Simulation summary

MgCN2 (R-3m) | DFT (r2SCAN) | computed EP at the smallest direct gap: 0.00 eV